DFT results

compound  symmetry  case  method  remark  result
Ni8Hf2AsP3  Amm2  -  PET-OMat-S (machine-learned potential)  -  shear modulus (Hill average) 76.64 GPa; Young's modulus (Hill average) 202.7 GPa; highest zone-centre vibration of the computed cell 395.5 cm⁻¹; energy of mixing from HfNi4As2 and HfNi4P2 in the P42/mnm structure 3.471 meV/atom; Poisson's ratio (Hill average) 0.322; longitudinal speed of sound in a polycrystal 5.548 km/s
GeSiO4  C2221  neutral F interstitial (F_i), 24-atom simulation cell  PBE+D3(BJ)  -  theoretical widest gap near the Fermi level 3.442 eV; theoretical gap between filled and empty levels 0.477 eV
LiLaCdP2  Pmmm  Ga substituting for Cd, 16.7% Ga  r2SCAN  -  lattice constant a 4.040 Å; lattice constant b 4.147 Å; lattice constant c 5.919 Å; mean distance from the doped site to its 8 nearest neighbours 2.753 Å; change in volume per atom -0.659 %
ScInN2  P-3m1  neutral Sc vacancy (site 1 of 2), 36-atom cell, from the pure elements  revPBE  doubtful: it includes the strain energy of another functional's geometry  formation energy 8.88 eV
Ti4CN(100) surface  Cmmm  film 14.1 angstroms in thickness  PBE  -  work function 3.61 eV
HfNi3 intermetallic  P63/mmc  Hf-site Ta (Ta_Hf), substitution level 1/6  r2SCAN  -  density of states within about 0.4 eV of the Fermi level 0.359 states/eV per atom
TaTiCN(11-20) surface  R3m  film 7.7 angstroms in thickness  PBEsol  -  surface energy 3.30 J/m²
Pt2Ge  I4/mmm  -  PBEsol  -  density of states within about 0.4 eV of the Fermi level 0.284 states/eV per atom
HfSSe  P3m1  -  PBE+D3(BJ)  -  volume 22.9 Å³ per atom
niobium tungsten tin sulfide NbW2SnS8  P-6m2  neutral W vacancy (V_W), 36-atom cell, chemical potentials of the pure elements  rev-vdW-DF2  -  formation energy 5.05 eV
Cu2ClBr  Pmc21  (010) surface, 13.2 Å film  PBEsol  -  theoretical smallest direct gap 1.022 eV
Mg3ZnO4  Pm-3m  neutral H interstitial, 32-atom cell  PBEsol  doubtful  net spin moment of the cell 0.414 μB; largest spin moment on one atom 0.091 μB
marcasite CrSb2(010) surface  -  film 13.8 angstroms in thickness  PBE  not the ground state  work function 4.65 eV
tungsten sulfide WS2  -  2D sheet  revPBE  -  ionization energy 5.50 eV
M'-type TaLuO4  -  -  PBEsol  -  hole mass (harmonic mean over directions) 1.902 m_e
AlInB2Sb4(010) surface  Cm  film 6.1 angstroms in thickness  PBEsol  -  electron affinity 3.95 eV
Al2SeS  P-6m2  neutral Al vacancy (next to 1 Al and 3 S), under +1.5% of biaxial strain in the (0001) plane (on the ordered crystal's own axes), 32-atom cell  HSEsol  doubtful  theoretical widest gap near the Fermi level 1.187 eV; net spin moment of the cell 1 μB
antiperovskite TlY3C  -  Tl-site Ge (Ge_Tl), substitution level 1/8  PBEsol  doubtful  net spin moment of the cell 0.422 μB; largest spin moment on one atom 0.018 μB
Zn3CdS2Se2  P3m1  -  PBEsol  -  lattice constant a 3.946 Å; lattice constant c 13.11 Å
Si3GeC2  C2  -  PBEsol  -  volume 13.4 Å³ per atom
Mg3ICl5  P31m  neutral Cu interstitial (Cu_i), 27-atom simulation cell  rev-vdW-DF2  -  net spin moment of the cell 0.999 μB; largest spin moment on one atom 0.264 μB
hafnium zirconium nitride Hf4ZrN5  R-3m  neutral N vacancy (V_N) (site 1 of 3), 30-atom simulation cell  AM05  -  density of states within about 0.4 eV of the Fermi level 0.301 states/eV per atom
RuFe2Ni intermetallic  P4/mmm  -  r2SCAN  doubtful: the average over energy may be far from the value at the Fermi level itself, and can even change the other way  density of states within about 0.4 eV of the Fermi level 1.059 states/eV per atom; spin polarisation near the Fermi level -21.03 %
half-Heusler TiPtSn  F-43m  Ta substituting for Ti, 1 in 8  PBE  doubtful: it includes the strain energy of another functional's geometry  substitution energy 1.57 eV
Sc3GaAl4N8  R-3m  -  PET-OMat-S (machine-learned potential)  -  formation energy -1.31 eV per atom
LuNi2Ge2  I4/mmm  (100) surface, 8.1 Å film  PBE  -  mean distance to the nearest neighbour 2.448 Å; distance between the film's outermost nuclei 6.703 Å; shortest distance between two atoms 2.325 Å
Ga2In2PSb3  Cm  -  MACE-MPA-0 (machine-learned potential)  -  bulk modulus 46 GPa
CsCNS(100) surface  Pnma  film 7.9 angstroms in thickness  rev-vdW-DF2  -  ionization energy 5.31 eV
tetradymite-type Bi2Se2Te  -  2D sheet, 3 layers thick  r2SCAN+D3(BJ)  -  ionization energy 5.62 eV
sodium yttrium fluoride NaYF4  R-3m  (11-20) facet, film 7.7 angstroms in thickness  HSEsol  -  theoretical smallest direct gap 7.997 eV
BiSb3S3Te3  Cm  -  PBE+D3(BJ)  -  lattice constant a 7.120 Å; lattice constant b 4.114 Å; lattice constant c 19.20 Å
Na3Bi intermetallic  -  (110)-oriented slab, ~13 Å thick, outermost Na replaced by Au  PBEsol+D3(BJ)-ATM  -  work function 3.86 eV